First-principles data

Fe2InO4 (#8) was studied in r²SCAN+U, where its shear elastic modulus equals 50 GPa and its Young's modulus equals 135 GPa.